Calculated properties

PET-OMAD-S (machine-learned potential) predicts that RbLuTe₂ in R-3m, #166 has a Voigt–Reuss–Hill shear modulus of 15.12 GPa, an isotropic Young's modulus in the Voigt–Reuss–Hill (VRH) scheme of 38.52 GPa, an elastic modulus C11 of 46.05 GPa, an elastic modulus C12 of 16.25 GPa, an elastic modulus C13 of 20.10 GPa and an elastic modulus C33 of 52.19 GPa.
DFT-PBEsol predicts that alpha-Ca (at 6 GPa) has a bulk modulus K of 35 GPa. Measurements on Ca (Fm-3m) at ambient pressure find a bulk modulus of 17.6 GPa.
DFT-PBEsol predicts that rock-salt InN in Fm-3m (remark: doubtful) has an electronic DOS in a window of about ±0.4 eV centered on the Fermi energy of 0.029 states/eV per atom.
DFT (LDA) gives Heusler ScPd₂In in Fm-3m, #225 an average volume per atom of 16.5 Å^3/atom.
DFT (r2SCAN) gives NaN3 in R-3m (at 7.5 GPa) a ΔV/V of -16.42 %.
DFT-PBEsol gives SrGaSnH in P3m1, #156 (+0.8% equibiaxial strain in (0001)) a Voigt–Reuss–Hill shear modulus of 33.00 GPa, an isotropic Young's modulus in the Voigt–Reuss–Hill (VRH) scheme of 78.33 GPa, an elastic modulus C11 of 111.1 GPa, an elastic modulus C12 of 26.09 GPa and an elastic modulus C13 of 18.89 GPa.
DFT (r2SCAN) predicts that LiIrIn₂ in Fm-3m, #225 has an electronic DOS in a window of about ±0.2 eV centered on the Fermi energy of 0.342 states/eV per atom and an average Fermi velocity of 9.551 10⁵ m/s.
DFT-PBEsol gives TiNb₂ in P-3m1, #164 (in the TiW₂ lattice) a room-temperature resistivity of 40.3 uOhm cm.